Task: estimate the HSE06 hybrid DFT result for a (010)-oriented Al2In3PSb4 surface (No. 8) (6.6-Å-thick slab).
Answer: ionisation energy 5.19 eV